DFT results

formula & symmetry & case & method & remark & result \\
\hline
gaseous Zn(NEt2)2 & - & name: bis(diethylamido)zinc & r²SCAN-D4//ωB97X-D3(BJ) & not checked against measurements; the ion is at best metastable & adiabatic electron affinity (EA_a) -0.13 eV; VDE of the anion 1.08 eV \\
second intermediate species formed when an aqueous OH⁻ ion breaks the silicon–germanium bond of the SiGe model compound SiH$_{3}$-GeH$_{3}$ & - & 3 further explicit waters, etchant at 1 mol/L, associative path; at this point: with the bond broken and a new group on the center & B3LYP-D4/C-PCM & - & Si(central)–Ge(leaving) bond length 4.169 Å; silicon–oxygen distance in the new bond 1.656 Å; angle between the newly formed bond and the leaving-group bond 77 deg \\
Zr$_{2}$Al$_{2}$O$_{7}$ in the amorphous state & - & reaction Al-O + NH3 → Al-NH2 + H-O of one molecule with one Al-O bond, attack on Al with 5 O ligands, at one bond of length 1.83 Å selected for a low TS, leaving O attached to 2 Al and 1 Zr at 111° and 127° relative to the bond & transition-state theory on r²SCAN+rVV10 & not checked against measurements; a learned potential made the glass; other bonds change too; the attacked bond doesn't fully break; no tunnelling or back reaction & log10 prefactor (s⁻¹, incl. ZPE term, 25 °C) 15.3; log10 prefactor (s⁻¹, incl. ZPE term, 400 °C) 14.1; log10 prefactor (s⁻¹, incl. ZPE term, 900 °C) 13.7 \\
Y$_{3}$Os & Pnma & r2SCAN cell and atomic positions, with b > a > c & r²SCAN+SOC & - & G/A (ballistic) across (001) 0.203 ×10¹⁵ S/m²; G/A (ballistic) across (100) 0.179 ×10¹⁵ S/m²; G/A (ballistic) across (010) 0.177 ×10¹⁵ S/m²; G/A (ballistic) across (110) 0.179 ×10¹⁵ S/m²; G/A (ballistic) across (101) 0.199 ×10¹⁵ S/m²; G/A (ballistic) across (011) 0.193 ×10¹⁵ S/m² \\
free-standing (001) slab of monoclinic (P21/c) HfO$_{2}$ with 6 cation layers & - & surface loading of 1 HF for every 26 Å² of each face & PBEsol on r²SCAN+rVV10 geometries & not checked against measurements & surface formation energy (mean of both faces, relative to the crystal and free HF at 0 K) 0.18 J/m^2; excess energy over the bulk monoclinic (P21/c) polymorph and free HF molecules at 0 K 50.5 meV per cation; total-energy change on adsorption per HF added to the pristine slab (negative if stabilizing) -2.493 eV \\
CuAl2 & I4/mcm & Zr on Al's site, rich limits set by the pure elements or spontaneous vacancies, ignoring other compounds & optB86b-vdW on r²SCAN geometries & not checked against measurements & Zr impurity formation energy in the Cu-rich limit, referenced to bulk Zr -0.85 eV; Zr impurity formation energy in the Al-rich limit, referenced to bulk Zr -0.61 eV \\
clean (100)-oriented TiN surface & - & reaction [C4H9O3P]H* + MoF6 → [C4H9O3P]MoF5* + HF at a full inhibitor layer of butylphosphonic acid (bound by BuPO3H2 → PC4H10O3* + ½ H2; 5.6 per nm²), at a gas pressure of 10 Pa, in a 1.78 nm² simulation cell & transition-state theory on rev-vdW-DF2//r²SCAN+rVV10 & not checked against measurements; from a constrained structure, not a true saddle; its electronic state is in doubt; the adsorbed precursor is ionized, so this holds only at about one per cell; with estimated vibrations & k$_{B}$ T² d ln k/dT for the reaction from the adsorbed state at 400 °C 4.45 eV; lg(k/s⁻¹) for the reaction starting from the adsorbed state, 400 °C -22.5 \\
reaction Ir(acac)3* → Ir(CH3C(O)CC(CH3)O)(acac)2* + H* on Ir(111) precovered with 1.9 acac per nm² & - & 1.61 nm² cell, acac: acetylacetonate & r²SCAN+rVV10//rev-vdW-DF2 & the same calculation in rev-vdW-DF2 missed its lab check on clean surfaces' barriers; the barrier may be too high, as the path starts above the reactants' lowest state; any barrier to entering the layer is left out & E$_{TS}$ relative to the gas-phase reactant -0.95 eV \\
indium zinc oxide (amorphous, 1 In per 3 Zn) & - & O atom (bonded to 2 In and 2 Zn; 3.35 Å from the defect) (the lower in coupling of 2 such) at interstitial H (charge -1; as a hydroxyl; nearest metals Zn at 2.3 Å, Zn at 2.4 Å, In at 2.7 Å, Zn at 2.7 Å and Zn at 2.8 Å) & LAK on r²SCAN geometries & such values missed their lab check; a learned potential made the glass; it may ionize in a larger cell; metals trap two of the electrons, and in HSE06 such forms are almost never as stable as charge +1; the sign means little, as η is near 1 & oxygen-17 quadrupolar coupling C_Q -1.66 MHz \\
NbAs & I4$_{1}$md & freestanding 1.29-nm-diameter nanowire oriented along the [110] direction, 36 atoms per unit cell, composition Nb$_{18}$As$_{18}$ & RPBE on rescaled r²SCAN geometries & partly reconstructed from the ideal cut & Fermi-level DOS per atom 0.508 states/(eV atom) \\
amorphous In-Ga-Zn-O (In:Ga:Zn = 4:2:3) & - & O atom (bonded to 1 In and 2 Ga; 2.56 Å from the defect) at an O vacancy holding one H (charge -1; as H on metal; the missing O was bonded to 3 In; nearest metals In at 1.7 Å, In at 2.1 Å, In at 2.3 Å, Ga at 3.0 Å and Zn at 3.1 Å) & HSE06 on r²SCAN geometries & such values missed their lab check; a learned potential made the glass; it may ionize in a larger cell; metals trap two of the electrons, and in HSE06 such forms are almost never as stable as charge +1 & oxygen-17 quadrupolar coupling C_Q 4.83 MHz \\
the gas-phase dissociative ionization e⁻ + SiH2I2 → SiHI2⁺ + H + 2 e⁻ & - & - & B2GP-PLYP-D3(BJ)//ωB97X-D3(BJ) & not checked against measurements & thermochemical threshold at 0 K 10.89 eV \\
In ad-cluster of 2 atoms on Ta(110) & - & most stable configuration found, no reaction with the surface & r²SCAN+rVV10 & this method missed its lab check & average adatom–adatom binding energy per atom of the cluster, isolated-adatom reference (positive = attractive) 0.09 eV; reaction energy for cluster(N) → cluster(N−1) + isolated adatom, all adsorbed 0.17 eV; average binding energy per atom of the supported cluster, free-atom reference (positive = bound) 3.26 eV \\
LaNiIn$_{4}$ & Cmcm & r2SCAN cell and atomic positions, with b > c > a & HSE06 + Boltzmann transport with a constant mean free path & the same calculation in r2SCAN missed its lab check; a component's sign depends on the scattering that is assumed & ordinary Hall coefficient for B ∥ a and ω$_{cτ}$ ≪ 1 at 295 K (R$_{H}$ < 0 for electrons) 1.10 ×10⁻¹⁰ m³/C; ordinary low-field Hall coefficient R$_{H}$ for B ∥ b at 295 K (negative for electrons) 3.93 ×10⁻¹⁰ m³/C; low-field ordinary Hall coefficient R$_{H}$ at 295 K for B ∥ c 4.58 ×10⁻¹⁰ m³/C; ordinary Hall effect (OHE) coefficient averaged over orientations at 295 K (weak field, negative for electrons) 3.21 ×10⁻¹⁰ m³/C \\
Cu$_{2}$O(100) with bridging OH at an areal density of 5.6/nm², standing in for copper's native oxide & - & reaction O-H* + Mo(NtBu)2(NMe2)2 → O-Mo(NtBu)(NHtBu)(NMe2)2* (Mo(NtBu)2(NMe2)2 = bis(tert-butylimido)bis(dimethylamido)molybdenum), A = 1.43 nm² per cell & rev-vdW-DF2//r²SCAN+rVV10 & not checked against measurements & reaction energy before product desorption, relative to the separated reactants -1.20 eV \\
gaseous Mo(CO)5 & - & name: pentacarbonylmolybdenum & ωB97X-D3(BJ) & - & shortest Mo–C bond length (central atom to ligand) 1.933 Å; max. central atom-ligand distance d(Mo-C) 2.055 Å; smallest C–Mo–C valence angle 88 deg; maximum C–Mo–C valence angle 177 deg \\
4H-SiC & P6$_{3}$mc & palladium substitutional on silicon, Si(h) site, total magnetization 0 μ_B (q = +2) and 1 μ_B (q = +1) & HSE06 & - & double donor level (2+/+) above E$_{v}$ 0.35 eV; double donor level (2+/+) below E$_{c}$ 2.79 eV \\
gas-phase dissociative ionization e⁻ + AlBr3(PMe3) → AlBr2(PMe3) + Br⁺ + 2 e⁻ & - & - & PBE0-D3(BJ)//ωB97X-D3(BJ) & not checked against measurements & thermochemical threshold at 0 K 16.19 eV \\
Ce-alloyed polar Pca2₁ HfO$_{2}$ with Ce on 6.25% of cation sites & - & (001) film, equibiaxial strain -1%, one SQS realization, cell contents Hf$_{30}$Ce$_{2}$O$_{64}$ & LDA & not checked against measurements & cell length a 5.148 Å; lattice constant b 4.956 Å; cell parameter c 5.063 Å \\
dehydrated amorphous SiO$_{2}$ with strained, exposed Si sites and 1.4 free OH/nm² & - & C atom (in C9H24N3Zr; bonded to 3 H and N; C-N 1.44 Å; one of 2 alike) of reacted Zr(NEtMe)4 (split into C9H24N3Zr (on O and Si) and C3H8N (on Si)), adsorbate coverage of 0.69 per nm² & r²SCAN on r²SCAN+rVV10 geometries & one small patch, and a learned potential made the glass; the surface is metastable, as it has a lower form; other products may be lower & Bader charge on C in the ground state 0.48 e; atoms-in-molecules (AIM) charge on C with the core vacancy present and its charge counted -0.73 e; Bader electrons gained by the adsorbate upon core-hole creation (overestimates the charge transfer) 0.13; full span of initial-state C 1s XPS shifts within the set of like atoms (highest − lowest) 0.33 eV \\
the gas-phase silylation TiI4 + SiH2Cl2 → Ti(SiHCl2)I3 + HI & - & - & ωB97M-V//ωB97X-D3(BJ) & not checked against measurements & reaction enthalpy ΔH$_{r}$ (298 K) 134.3 kJ mol⁻¹; Gibbs free energy of reaction at 100 °C and 1 bar 134.9 kJ mol⁻¹; Gibbs free energy of reaction at 200 °C and 1 bar 135.6 kJ mol⁻¹; Gibbs free energy of reaction at 300 °C and 1 bar 136.2 kJ mol⁻¹; Gibbs free energy of reaction at 400 °C and 1 bar 136.9 kJ mol⁻¹ \\
WC & P$\bar{6}$m2 & interstitial silicon diffusion & PBEsol on r²SCAN geometries & not checked against measurements & migration barrier within the (001) plane 2.43 eV; upper-bound activation energy for migration in three dimensions 5.91 eV; formation energy of the highest transition state for Si migration, referenced to bulk Si 7.96 eV \\
gas-phase abstraction Ru(C2H5)Cp(CO)2 + OH → Ru(C2H4)Cp(CO)2 + H2O & - & - & transition-state theory with Eckart tunneling on ωB97M-V//ωB97X-D3(BJ) & not checked against measurements; overstated, as the saddle lies below the reactants & log10 of the fraction of collisions leading to reaction at 100 °C (high-pressure limit) -3.6; log10 of the fraction of collisions leading to reaction at 200 °C (high-pressure limit) -3.7; log10 of the fraction of collisions leading to reaction at 300 °C (high-pressure limit) -3.8; log10 of the fraction of collisions leading to reaction at 400 °C (high-pressure limit) -3.8 \\
aqueous cleavage of the B-N bond of B(OH)2-NHBH2 (a cluster model of boron nitride) by water (helped by H3PO4) & - & 3 additional explicit water molecules, 1 M etchant, associative mechanism & PBE0-D3(BJ)/SMD//B3LYP-D4 & this method missed its lab check; in ωB97M-V/SMD it lies below a neighboring minimum, so is no barrier from that side & G$_{rel}$ of the 3rd TS (B-N bond-breaking step, T = 25 °C, zero at isolated reactants) 54.2 kJ mol⁻¹ \\
gas-phase reaction Sr(OtBu)2 → Sr(OH)(OtBu) + Me2C=CH2 & - & - & CCSD(T)//PBE0-D3(BJ) & not checked against measurements & one-step enthalpic barrier at 298 K 254.4 kJ mol⁻¹ \\
clean ruthenium (0001) surface & - & (diisopropylamino)silane adsorbed on a full inhibitor layer of butanethiol (bound by BuSH → C4H9S* + ½ H2; 5.7 per nm²), A = 1.57 nm² per cell & r²SCAN+rVV10 & - & shortest distance from the molecule's Si to an inhibitor's H 2.99 Å; Δz of the precursor's Si from the undisturbed layer's top heavy atom, positive above it 2.0 Å; net Bader charge of the adsorbed molecule 0.02 e \\
AlN(10$\bar{1}$0) (clean surface) & - & C atom (in CH3AlCl; bonded to 3 H and Al) of reacted AlMe2Cl (split into CH3AlCl (on Al and N) and CH3 (on Al)), adsorbate coverage of 1.08 per nm² & r²SCAN on r²SCAN+rVV10 geometries & other products may be lower & Bader charge on C in the ground state -0.75 e; atoms-in-molecules (AIM) charge on C with the core vacancy present and its charge counted -1.39 e; Bader electrons gained by the adsorbate upon core-hole creation (overestimates the charge transfer) 0.17 \\
protonolysis reaction MoO$_{2}$Cl$_{2}$(g) + HCOOH(g) → MoO$_{2}$(HCOO)Cl(g) + HCl(g) & - & - & ωB97X-D3(BJ) & - & ΔS$_{r}$(T = 298 K, P = 1 bar) -25.0 J/(mol K); zero-point energy difference (products minus reactants) -11.0 kJ mol⁻¹ \\
gas-phase reaction TaEtCl4 → TaHCl4 + C2H4 & - & - & transition-state theory on ωB97M-V//PBE0-D3(BJ) & not checked against measurements; the saddle lies below the separated products & lg(k∞/s⁻¹) at T = 200 °C 1.0; lg(k∞/s⁻¹) at T = 300 °C 3.1; lg(k∞/s⁻¹) at T = 400 °C 4.6 \\
the gas-phase dissociative electron attachment e⁻ + CCl2I → CCl2⁻ + I & - & - & PBE0-D3(BJ)//ωB97X-D3(BJ) & not checked against measurements & thermochemical threshold at 0 K 0.19 eV \\
H$_{2}$O$_{2}$ + Si(OH)$_{3}$(N(SiH$_{3}$)$_{2}$) → Si(OH)$_{3}$(OOH) + SiH$_{3}$(NHSiH$_{3}$) (in water) & - & 1 M undissociated species in pure water, implicit solvent only & ωB97M-V/C-PCM//B3LYP-D4 & checked against only a few measurements & free energy of reaction ΔG$_{r}$ (T = 25 °C) -19.2 kJ mol⁻¹ \\
PtAl$_{2}$ & Fm$\bar{3}$m & chlorine interstitial defect & PBEsol + defect scattering theory & not checked against measurements; a host atom left its site as it relaxed & specific residual resistivity (dilute limit) 13.2 μΩ cm per at.% \\